compound & space group & method & remark & result & measured \\
\hline
RhAg$_2$SiSe$_5$ & P2$_1$/m, No. 11 & HSE06+D3 & - & calculated minimum direct band gap 1.60 eV; ρ 6.18 g/cc & - \\
LiOH·H$_2$O & C2/m, No. 12 & hybrid DFT (HSE06) & - & calculated minimum direct band gap 6.97 eV & - \\
AlCoNa$_2$O$_4$ & P2/c, No. 13 & hybrid DFT (HSE06) & - & calculated minimum direct band gap 4.58 eV & - \\
MoMn$_2$MgO$_6$ & P2$_1$, No. 4 & r²SCAN+U & - & calculated minimum direct band gap 0.73 eV & - \\
orthorhombic TiYO$_3$ & - & r²SCAN+U & - & calculated minimum direct band gap 1.27 eV & band gap = 1.0 eV (perovskite, Mott insulator) \\
Bi$_2$Y$_3$Na$_5$O$_{10}$ & C2/m, No. 12 & hybrid DFT (HSE06) & - & calculated minimum direct band gap 3.68 eV; calculated band gap with SOC 3.07 eV & - \\
AlSiNSeF2 & C2 & r²SCAN+rVV10 & - & calculated minimum direct band gap 3.19 eV & - \\
RhFeZn$_6$O$_9$ & P6$_3$/mmc, No. 194 & r²SCAN+U & - & calculated minimum direct band gap 0.37 eV & - \\
WTaAlO$_7$ & Cc, No. 9 & r²SCAN+rVV10 & - & calculated minimum direct band gap 2.69 eV & - \\
RuSiO$_6$ & Cm, No. 8 & r²SCAN+rVV10 & - & calculated minimum direct band gap 0.76 eV & - \\
NiY$_3$BSe$_7$ & P6$_3$, No. 173 & hybrid DFT (HSE06) & - & calculated minimum direct band gap 2.22 eV & - \\
CoBiSrSbO$_6$ & R3, No. 146 & r²SCAN+U & - & calculated minimum direct band gap 3.31 eV & - \\
Fe$_3$Ba$_2$O$_7$ & Cmc2$_1$, No. 36 & hybrid DFT (HSE06) & - & calculated minimum direct band gap 2.58 eV & - \\
Mo$_2$Be$_2$BN$_5$ & R3m, No. 160 & hybrid DFT (HSE06) & - & calculated minimum direct band gap 2.22 eV & - \\
Fe$_2$NiO$_4$ & Pmma, No. 51 & r²SCAN+U & - & calculated minimum direct band gap 1.25 eV & - \\
Be$_2$B$_2$O$_5$ & P2$_1$, No. 4 & hybrid DFT (HSE06) & - & calculated minimum direct band gap 10.39 eV & - \\
Tm3Y13O24 & P1 & hybrid DFT (HSE06) & 4f levels left out & calculated minimum direct band gap 5.62 eV & - \\
Mn$_2$NiTe$_4$ & P2$_1$/c, No. 14 & hybrid DFT (HSE06) & - & calculated minimum direct band gap 1.85 eV; calculated band gap with SOC 1.66 eV & - \\
ordered Hg$_{0.5}$Zn$_{0.5}$S & I$\bar{4}$2d, No. 122 & hybrid DFT (HSE06) & - & calculated minimum direct band gap 1.66 eV & - \\
VSb$_2$Se$_7$ & P$\bar{1}$, No. 2 & HSE06+D3 & - & calculated minimum direct band gap 0.98 eV; ρ 5.23 g/cc & - \\
Cu3GeO5 & P-1 & hybrid DFT (HSE06) & - & calculated minimum direct band gap 3.55 eV; ρ 5.75 g/cc & - \\
PtNbCuS$_4$ & I$\bar{4}$, No. 82 & hybrid DFT (HSE06) & - & calculated minimum direct band gap 1.62 eV & - \\
GeNbSbO$_5$ & P2$_1$/c, No. 14 & r²SCAN+rVV10 & - & calculated minimum direct band gap 2.37 eV & - \\
YO$_2$H$_2$Cl & P2$_1$/m, No. 11 & hybrid DFT (HSE06) & - & calculated minimum direct band gap 6.20 eV & - \\